Simulation summary

Q: What does DFT (PBEsol) give for Co2 Ni1 Pd1 [P-6m2, hexagonal] (remark: without LO-TO splitting)?
A: The highest optical phonon frequency at Γ is 306 cm^-1.

Task: estimate the r2SCAN meta-GGA result for a titanium-for-tantalum substitution in Ni9 Sb2 Ta1 [P4/mmm, tetragonal] (sublattice concentration 1/4).
Answer: N(E) within ~0.4 eV of EF 0.626 states/eV per atom

Q: What does HSE06 hybrid DFT give for the (0 1 0) surface of Ge3 Sn2 Te5 [Cm, monoclinic] (4.3 Å thick)?
A: The conduction band minimum below the vacuum level is 3.76 eV.

Task: estimate the r2SCAN meta-GGA result for the (1 0 0) surface of Ge2 Nb3 [P4/mbm, tetragonal] (3.4 Å thick).
Answer: N(E) within ~0.2 eV of EF 0.949 states/eV per atom

Q: What does HSE06 hybrid DFT give for Be1 Si1 Te4 Tl2 [I-42m, tetragonal]?
A: The computed VBM–CBM gap is 0.82 eV.

Task: estimate the HSE06+D3 result for a 2D form of As1 Co1 O4 [C2/m, monoclinic] (2 ML).
Answer: computed VBM–CBM gap 4.31 eV

Q: What does HSE06 hybrid DFT give for N substituting for O (site 4 of 4) in BaSr2Ti3O9 [P4/mmm] (11.1% N)?
A: The total spin moment per cell is 1 Bohr magnetons and the largest local spin magnetic moment μ_spin is 0.646 Bohr magnetons.

Q: What does r2SCAN meta-GGA give for As12 Ru4 Y1 [Im-3, cubic]?
A: The N(E) within ~0.4 eV of EF is 0.391 states/eV per atom.

Q: What does DFT (PBEsol) give for Ge6 Pd3 Pt5 Si2 [Pm, monoclinic]?
A: The N(E) within ~0.4 eV of EF is 0.279 states/eV per atom.

Q: What does DFT (PBEsol) give for a thin (100)-oriented layer of Ag4 Zn5 (slab thickness ca. 8 Å, Miller indices {110} in the underlying cubic lattice, Mg substitution at the outermost Ag positions)?
A: The avg. NN distance rNN is 2.642 angstrom, the z_max − z_min of the atomic positions is 6.968 angstrom and the distance from a substituent to the closest unsubstituted atom of the slab is 2.805 angstrom.

Q: What does DFT (PBEsol) give for chalcopyrite AgAlS2?
A: The compression modulus is 75 GPa.

Q: What does r2SCAN meta-GGA give for the (0 1 0) surface of Co1 Ni2 Si5 V1 [Imm2, orthorhombic] (5.7 Å thick)?
A: The N(E) within ~0.2 eV of EF is 0.529 states/eV per atom.

Task: estimate the r2SCAN meta-GGA result for the (100) surface of MgLaIrSi2 [I-4m2] (6.2 Å film).
Answer: avg. NN distance rNN 2.607 angstrom, slab thickness between the outermost nuclei 4.645 angstrom and minimum interatomic distance 2.410 angstrom

Q: What does PBEsol+DMFT give for In3 Pd2 Sc3 [P-62m, hexagonal]?
A: The maximum PM-phase persistent d-shell moment is 0.000 Bohr magnetons and the instantaneous d-shell moment (maximum over sites) is 0.750 Bohr magnetons.

Q: What does PBEsol+DMFT give for Co4 Cu1 Ta1 [F-43m, cubic]?
A: The maximum PM-phase persistent d-shell moment is 0.424 Bohr magnetons and the instantaneous d-shell moment (maximum over sites) is 1.494 Bohr magnetons.

Q: What does DFT (PBEsol) give for a palladium-for-nickel substitution (next to 5 Co, 2 Fe and 5 Ni) in Co3 Fe2 Ni4 [C2/m, monoclinic] (sublattice concentration 1/16)?
A: The lattice parameter a is 10.60 angstrom, the b is 3.462 angstrom, the unit-cell parameter c is 5.539 angstrom, the mean dopant–neighbour distance over the 12 closest atoms is 2.521 angstrom and the per-atom volume change ΔV/V0 is 1.286 %.

Task: estimate the TM result for a 2D form of S4 Te1 Zr1.
Answer: ionization energy 6.07 eV

Task: estimate the DFT (PBEsol) result for a neutral lanthanum vacancy defect in Fe2 La1 [Fd-3m, cubic] (24-atom simulation cell).
Answer: mean outward relaxation of the nearest neighbours around the defect -0.079 angstrom and maximum host-atom displacement 0.539 angstrom

Q: What does r2SCAN meta-GGA give for the (0 1 0) surface of O4 Sc1 Y1 [Cm, monoclinic] (5.3 Å thick)?
A: The computed min. direct gap is 2.893 eV.

Q: What does DFT (PBEsol) give for a 2D form of Nb2 Pt1 S4 Se2 [C2/m, monoclinic] (1 ML)?
A: The work function φ is 5.34 eV.

Q: What does SG4 give for a nickel-for-silver substitution (site 2 of 5) in Ag5 Cu1 Sn2 [Fmm2, orthorhombic] (sublattice concentration 1/20)?
A: The N(E) within ~0.4 eV of EF is 0.309 states/eV per atom.

Task: estimate the HSE06 hybrid DFT result for the (11-20) surface of In4 P3 Sb1 [R3m, rhombohedral] (4.3 Å thick).
Answer: computed VBM–CBM gap 2.29 eV

Task: estimate the r2SCAN+D3(BJ) result for a 2D form of As1 P1.
Answer: computed max. energy gap near EF 2.075 eV and computed highest occupied to lowest unoccupied eigenvalue gap 2.075 eV

Q: What does DFT-LDA give for an arsenic-for-silicon substitution (site 2 of 5) in C1 Ge6 Si5 [Pm, monoclinic] (sublattice concentration 1/10)?
A: The N(E) within ~0.4 eV of EF is 0.149 states/eV per atom.